interstitial C at the coincidence interface of Si-terminated NiSi2(111) with O-terminated α-quartz SiO2(0001), one solute atom per 0.88 nm², matched at 7:4 surface cells, rotated by 19.1°, SiO2 strained by 2.4% and 2.4%
functional: RPBE
remark: not checked against measurements; an idealized interface, with no sites tried inside the SiO2; the partner has distorted
segregation energy of the most favorable segregation site, with respect to an interstitial site in bulk NiSi2 (negative for binding): -2.00 eV

interstitial C at the Σ3 (111)[1-10] symmetric tilt grain boundary in fluorite NiSi2, one solute atom per 0.88 nm²
functional: DFT (PBEsol)
remark: not checked against measurements
segregation energy of the most favorable segregation site, with respect to an interstitial site in bulk NiSi2 (negative for binding): -1.55 eV